When one N2 molecule in amorphous-phase LaAlO3 (at one cell's lowest site, centred 2.5 Å from the nearest atom of the undisturbed glass, closest contact N to O 2.54 Å, at rest) is calculated with r2SCAN+rVV10 (remark: a learned potential made the glass), the highest harmonic eigenfrequency of the guest with the glass immobilised is 2460 1/cm, the 2nd highest guest harmonic frequency in the frozen-host approximation is 250 1/cm, the 3rd highest harmonic eigenfrequency of the guest with the glass immobilised is 210 1/cm, the rigid-host harmonic frequency ω of guest mode 4 (in descending order of frequency) is 190 1/cm, the rigid-host harmonic frequency ω of guest mode 5 (in descending order of frequency) is 170 1/cm and the rigid-host harmonic frequency ω of guest mode 6 (in descending order of frequency) is 110 1/cm.
When one N2 molecule in amorphous-phase GeS2 (at one cell's lowest site, centred 3.03 Å from the nearest atom of the undisturbed glass, closest contact N to S 3.17 Å, at rest) is calculated with r2SCAN+rVV10 (remark: a learned potential made the glass), the highest harmonic eigenfrequency of the guest with the glass immobilised is 2480 1/cm, the 2nd highest guest harmonic frequency in the frozen-host approximation is 150 1/cm, the 3rd highest harmonic eigenfrequency of the guest with the glass immobilised is 130 1/cm, the rigid-host harmonic frequency ω of guest mode 4 (in descending order of frequency) is 90 1/cm, the rigid-host harmonic frequency ω of guest mode 5 (in descending order of frequency) is 70 1/cm and the rigid-host harmonic frequency ω of guest mode 6 (in descending order of frequency) is 70 1/cm.
We ran r2SCAN+rVV10 on one H2O molecule in amorphous-phase ZrSiO4 (at one cell's lowest site, centred 2.28 Å from the nearest atom of the undisturbed glass, closest contact H to O 1.59 Å, at rest) (remark: a learned potential made the glass; bonds of the glass change; for the intact gas, which may also react with the glass) and found that its rigid-host harmonic frequency ω of guest mode 7 (in descending order of frequency) is 450 1/cm, its rigid-host harmonic frequency ω of guest mode 8 (in descending order of frequency) is 290 1/cm and its rigid-host harmonic frequency ω of guest mode 9 (in descending order of frequency) is 250 1/cm.
We ran r2SCAN+rVV10 on one H2O molecule in amorphous-phase As2Se3 (at one cell's bottleneck, centred 2.43 Å from the nearest atom of the undisturbed glass, closest contact H to Se 2.66 Å, at the transition state) (remark: a learned potential made the glass; a lower path may be missing) and found that its highest harmonic eigenfrequency of the guest with the glass immobilised is 3770 1/cm, its 2nd highest guest harmonic frequency in the frozen-host approximation is 3620 1/cm, its 3rd highest harmonic eigenfrequency of the guest with the glass immobilised is 1540 1/cm, its rigid-host harmonic frequency ω of guest mode 4 (in descending order of frequency) is 510 1/cm, its rigid-host harmonic frequency ω of guest mode 5 (in descending order of frequency) is 340 1/cm and its rigid-host harmonic frequency ω of guest mode 6 (in descending order of frequency) is 210 1/cm.
We ran r2SCAN+rVV10 on one H2 molecule in Si-rich hydrogenated amorphous silicon nitride (a-SiN:H, 13 at.% H, Si52N56H16 supercell) (at one cell's bottleneck, in a ring of 9 Si and 5 N atoms, centred 1.3 Å from the nearest atom of the undisturbed glass, closest contact H to H 1.91 Å, at the transition state) (remark: the glass is a bond-switching model) and found that its highest harmonic eigenfrequency of the guest with the glass immobilised is 4300 1/cm, its 2nd highest guest harmonic frequency in the frozen-host approximation is 880 1/cm, its 3rd highest harmonic eigenfrequency of the guest with the glass immobilised is 700 1/cm, its rigid-host harmonic frequency ω of guest mode 4 (in descending order of frequency) is 480 1/cm and its rigid-host harmonic frequency ω of guest mode 5 (in descending order of frequency) is 430 1/cm.
We ran r2SCAN+rVV10 on one Kr atom in amorphous-phase InGaZnO4 (at one cell's bottleneck, centred 1.64 Å from the nearest atom of the undisturbed glass, closest contact Kr to Zn 2.60 Å, at the transition state) (remark: a learned potential made the glass; bonds of the glass change; the gas only turns or shifts at the saddle; one of the path's saddles is unconfirmed, so the barrier may be too low; a lower path may be missing) and found that its highest harmonic eigenfrequency of the guest with the glass immobilised is 200 1/cm and its 2nd highest guest harmonic frequency in the frozen-host approximation is 160 1/cm.
When one Ar atom in amorphous-phase MgAl2O4 (at one cell's lowest site, centred 2.45 Å from the nearest atom of the undisturbed glass, closest contact Ar to Al 2.56 Å, at rest) is calculated with r2SCAN+rVV10 (remark: a learned potential made the glass), the highest harmonic eigenfrequency of the guest with the glass immobilised is 270 1/cm, the 2nd highest guest harmonic frequency in the frozen-host approximation is 220 1/cm and the 3rd highest harmonic eigenfrequency of the guest with the glass immobilised is 160 1/cm.
We ran r2SCAN+rVV10 on one H2O molecule in amorphous-phase ZnSnO3 (at one cell's bottleneck, in a ring of 3 Sn, 2 Zn and 5 O atoms, centred 1.67 Å from the nearest atom of the undisturbed glass, closest contact H to O 1.27 Å, at the transition state) (remark: a learned potential made the glass; bonds of the glass change; for the intact gas, which may also react with the glass) and found that its highest harmonic eigenfrequency of the guest with the glass immobilised is 3080 1/cm, its 2nd highest guest harmonic frequency in the frozen-host approximation is 1880 1/cm, its 3rd highest harmonic eigenfrequency of the guest with the glass immobilised is 1570 1/cm, its rigid-host harmonic frequency ω of guest mode 4 (in descending order of frequency) is 1220 1/cm, its rigid-host harmonic frequency ω of guest mode 5 (in descending order of frequency) is 1030 1/cm and its rigid-host harmonic frequency ω of guest mode 6 (in descending order of frequency) is 880 1/cm.
When one H2 molecule in amorphous-phase Na2Si2O5 (at one cell's lowest site, centred 2.32 Å from the nearest atom of the undisturbed glass, closest contact H to O 2.33 Å, at rest) is calculated with r2SCAN+rVV10 (remark: a learned potential made the glass), the highest harmonic eigenfrequency of the guest with the glass immobilised is 4210 1/cm, the 2nd highest guest harmonic frequency in the frozen-host approximation is 720 1/cm, the 3rd highest harmonic eigenfrequency of the guest with the glass immobilised is 520 1/cm, the rigid-host harmonic frequency ω of guest mode 4 (in descending order of frequency) is 390 1/cm, the rigid-host harmonic frequency ω of guest mode 5 (in descending order of frequency) is 280 1/cm and the rigid-host harmonic frequency ω of guest mode 6 (in descending order of frequency) is 130 1/cm.
When one N2 molecule in amorphous-phase Y2Si2O7 (at one cell's lowest site, centred 2.23 Å from the nearest atom of the undisturbed glass, closest contact N to O 2.57 Å, at rest) is calculated with r2SCAN+rVV10 (remark: a learned potential made the glass; bonds of the glass change), the highest harmonic eigenfrequency of the guest with the glass immobilised is 2450 1/cm, the 2nd highest guest harmonic frequency in the frozen-host approximation is 310 1/cm, the 3rd highest harmonic eigenfrequency of the guest with the glass immobilised is 250 1/cm, the rigid-host harmonic frequency ω of guest mode 4 (in descending order of frequency) is 220 1/cm, the rigid-host harmonic frequency ω of guest mode 5 (in descending order of frequency) is 180 1/cm and the rigid-host harmonic frequency ω of guest mode 6 (in descending order of frequency) is 150 1/cm.